Within r2SCAN meta-GGA, BaLaZn2Si2 (P-3m1) is found to have a second-order elastic constant C11 of 139 GPa, a second-order elastic constant C12 of 29.4 GPa, a second-order elastic constant C13 of 30.9 GPa, a second-order elastic constant C33 of 105 GPa, a second-order elastic constant C44 of 39.0 GPa and a second-order elastic constant C14 of 1.2 GPa.

Within r2SCAN meta-GGA, perite PbBiO2Cl is found to have a second-order elastic constant C11 of 127 GPa, a second-order elastic constant C12 of 26.1 GPa, a second-order elastic constant C13 of 29.6 GPa, a second-order elastic constant C22 of 61.9 GPa, a second-order elastic constant C23 of 27.4 GPa and a second-order elastic constant C33 of 147 GPa.

Nb2FeNiSn2 (I-42d) was studied in r2SCAN meta-GGA, where its second-order elastic constant C11 equals 301 GPa, its second-order elastic constant C12 equals 94.0 GPa, its second-order elastic constant C13 equals 94.3 GPa, its second-order elastic constant C33 equals 305 GPa, its second-order elastic constant C44 equals 70.6 GPa and its second-order elastic constant C66 equals 67.2 GPa.

Within r²SCAN+rVV10, BaSnP2Se8 (P-3) is found to have a second-order elastic constant C15 of -4.0 GPa.

Within r²SCAN+rVV10, Pr3OsI3 (P21/m) is found to have a second-order elastic constant C46 of 0.3 GPa.

Within r²SCAN+U, Bi2CuMnO6 (C2) is found to have a second-order elastic constant C46 of -3.4 GPa.

Within r2SCAN meta-GGA, Y3ZnGa3 (C2/m) is found to have a second-order elastic constant C44 of 70.8 GPa, a second-order elastic constant C55 of 49.1 GPa, a second-order elastic constant C66 of 55.3 GPa, a second-order elastic constant C15 of 1.5 GPa, a second-order elastic constant C25 of 3.5 GPa and a second-order elastic constant C35 of 2.5 GPa.

Co2Ni (C2/m) was studied in r2SCAN meta-GGA, where its second-order elastic constant C46 equals -11.3 GPa.

La4CoO8 (C2/c) was studied in r²SCAN+U, where its second-order elastic constant C46 equals -0.2 GPa.

Y2Cu2Si3 (Cmcm) was studied in r2SCAN meta-GGA, where its second-order elastic constant C11 equals 201 GPa, its second-order elastic constant C12 equals 53.4 GPa, its second-order elastic constant C13 equals 74.9 GPa, its second-order elastic constant C22 equals 239 GPa, its second-order elastic constant C23 equals 53.5 GPa and its second-order elastic constant C33 equals 210 GPa.

apatite-type NaSr3Gd(PO4)3F was studied in r2SCAN meta-GGA, where its second-order elastic constant C11 equals 140 GPa, its second-order elastic constant C12 equals 54.3 GPa, its second-order elastic constant C13 equals 45.7 GPa, its second-order elastic constant C33 equals 165 GPa, its second-order elastic constant C44 equals 33.5 GPa and its second-order elastic constant C14 equals 4.8 GPa.

Within r2SCAN meta-GGA, La6PdZn5 (Cmmm) is found to have a second-order elastic constant C44 of 23.3 GPa, a second-order elastic constant C55 of 29.1 GPa and a second-order elastic constant C66 of 17.0 GPa.